Calculated properties

r²SCAN run on F-43m BP host with germanium incorporated at 1.56% of the boron lattice positions (6.7×10²⁰ cm⁻³), periodic dopants in the neutral charge state, lattice vectors of the r2SCAN-relaxed undoped host (remark: not checked against measurements) finished: spin-orbit correction to the Fermi energy measured from the conduction band minimum of the undoped host with rigid bands at the same electron density = 0.000 eV
transition-state theory on r2SCAN+rVV10 run on (101) face of α-cristobalite (SiO2) bearing 4.9 single silanols (≡Si–OH) per square nanometre, reaction OH* + NH3 → NH2* + H2O (surface group's replacement), simulation box cross-sectional area: 1.63 nm2 (remark: not checked against measurements; a higher saddle may lie on the way) finished: common logarithm of the rate coefficient in s⁻¹ for reaction from the adsorbed state at T = 300 °C = -3.6, common logarithm of the rate coefficient in s⁻¹ for reaction from the adsorbed state at T = 400 °C = -1.4
HSE06 at r2SCAN's lattice run on gallium arsenide (GaAs), (B_Ga–As_Ga) defect complex, charge 0, Cs symmetry, local vibrational mode: the 3rd highest of 3 finished: harmonic frequency calculated in the 64-atom host supercell with one k-point = 501 cm^-1
harmonic transition-state theory on r2SCAN+rVV10//rev-vdW-DF2 run on SiI2N(CH3)2* dissociation to SiIN(CH3)2* + I* on the Ti5Si3(0001) surface exposing both Si and Ti (remark: the same calculation in rev-vdW-DF2 missed its lab check on barriers; run without spin, with rev-vdW-DF2's change with spin added; the program warned about an electronic state) finished: log10 of the forward rate constant in s⁻¹ at 200 °C = 3.9, log10 of the forward rate constant in s⁻¹ at 300 °C = 5.4, log10 of the forward rate constant in s⁻¹ at 400 °C = 6.5, log10 of the reverse rate coefficient in s⁻¹ per surface site at 300 °C, for unit coverages of the reacting species = -6.5
HSE06 ΔSCF on r2SCAN+rVV10 geometries run on fluorinated monoclinic HfO2(-111) with a surface F density of 18.3 × 10¹⁴ cm⁻², surface F atom (bonded to Hf, and to Al of the adsorbate; 0.5 Å below the adsorbate-free surface's top heavy atom) beside intact adsorbed AlMe2Cl, adsorbed at a surface density of 0.76 × 10¹⁴ per cm² (remark: its lab check passed, but had no case like this; the surface is metastable, as it has a lower form; a bond of the surface opens) finished: F 1s binding energy (referenced to the vacuum level of the adsorbate-free surface, calibrated to one measured line) = 692.67 eV
r2SCAN on HSE06 geometries run on beta-gallium(III) oxide (C2/m), Ir_Ga, charge +2, spin 1, on the Ga site with 6 O at a mean 2.00 Å, about Cs symmetry, nucleus: Ga with 4 O at 1.82 to 1.90 Å, 3.41 Å from the atom with the most spin, mean of 2 alike finished: CQ(⁶⁹Ga) = 24.0 MHz, local spin population from Voronoi analysis = 0.000 electrons
BEEF-vdW on rev-vdW-DF2 geometries run on clean Ir(111), ordered monolayer of the carboxylic acid C12H22O2 (R-COOH → RCOO* + ½ H2, R = undec-10-enyl), grafting density 3.93 molecules/nm², 1 per simulation cell (remark: not checked against measurements; a thicker slab probably binds a little more strongly) finished: per-molecule reaction energy ΔEr (from the uncoated surface and gaseous reactant, ΔEr < 0 favorable) = -1.17 eV
DD-r2SCAN run on HfZrO4 (Pc), W on Hf's site next to interstitial H, net spin 1 μB at charge +2 and 2 μB at charge +1, in a metastable form at charge +1 (remark: the pair isn't bound at some charges; such values missed their lab check) finished: PL band width W(0 K) for electron capture by the +2 state = 0.56 eV